Task: estimate the MACE-MPA-0 (machine-learned potential) result for monoclinic Ba$_3$SiSe$_3$SO (Cm, No. 8).
Answer: G$_{VRH}$ 14.79 GPa, E$_{Hill}$ 38.47 GPa, ω$_{max}$(Γ) of the simulation cell 849.8 cm-1, mixing energy relative to Ba$_3$SiS$_4$O and Ba$_3$SiSe$_4$O in the R3m structure -1.963 meV per atom, ν$_H$ 0.301 and isotropic aggregate V$_P$ 3.439 km/s

Task: estimate the HSE03 result for tetragonal InZnRh$_2$ (P4/mmm, No. 123).
Answer: near-Fermi-level density of states (DOS, window half-width ≈ 0.2 eV) 0.278 states/eV per atom and average band velocity magnitude at E$_F$ 7.208 10⁵ m/s

Q: What does r²SCAN give for cubic Pt$_3$Hf (Pm$\bar{3}$m, No. 221) (using the VPt$_3$ cell parameters)?
A: The lowest Γ-point phonon frequency excluding acoustic modes (imaginary reported as negative) is 140.4 cm-1.

Task: estimate the AK13 result for cubic calcium metasilicate perovskite (uniaxial strain ε = +2% along [001]).
Answer: theoretical E$_g$ (direct) 5.854 eV